DFT results

transition-state theory on optB88-vdW//r²SCAN+rVV10 gives MoO2Cl2 adsorbed on a full inhibitor layer of methanesulfonic acid (bound by MeSO3H + NH2* → CH3SO3* + NH3; 3.4 per nm²) on a-Si3N4 with 4.3 NH2/nm² and 4.3 NH/nm² (in-plane cell area 1.16 nm²) (remark: not checked against measurements; one patch of a glass that a learned potential made; the slab has a lower form; with estimated vibrations) a Arrhenius activation energy of molecular desorption (400 °C) of 0.81 eV, a log10 of the rate constant of molecular desorption in s⁻¹ (250 °C) of 10.0, a log10 of the rate constant of molecular desorption in s⁻¹ (400 °C) of 11.7 and a log10 of the rate constant of molecular desorption in s⁻¹ (550 °C) of 12.8.
transition-state theory on optB88-vdW//r²SCAN+rVV10 predicts that bis(cyclopentadienyl)ruthenium adsorbed on a full inhibitor layer of acetic acid (bound by AcOH + OH* → C2H3O2* + H2O; 3.4 per nm²) on amorphous SiO2 with 4.1 OH per 100 Å² of surface (in-plane cell area 1.45 nm²) (remark: not checked against measurements; one patch of a glass that a learned potential made; the slab has a lower form; with estimated vibrations) has a Arrhenius activation energy of molecular desorption (250 °C) of 0.75 eV, a log10 of the rate constant of molecular desorption in s⁻¹ (150 °C) of 7.3, a log10 of the rate constant of molecular desorption in s⁻¹ (250 °C) of 9.1 and a log10 of the rate constant of molecular desorption in s⁻¹ (350 °C) of 10.2.
transition-state theory on optB88-vdW//r²SCAN+rVV10 predicts that MoCl5 adsorbed on a full inhibitor layer of 1,3-dimethylimidazol-2-ylidene (bound by IMe → C5H7N2* + ½ H2; 3.4 per nm²) on clean W(110) surface (in-plane cell area 1.48 nm²) (remark: not checked against measurements; with estimated vibrations) has a Arrhenius activation energy of molecular desorption (400 °C) of 2.69 eV, a log10 of the rate constant of molecular desorption in s⁻¹ (250 °C) of -7.3, a log10 of the rate constant of molecular desorption in s⁻¹ (400 °C) of -1.5 and a log10 of the rate constant of molecular desorption in s⁻¹ (550 °C) of 2.2.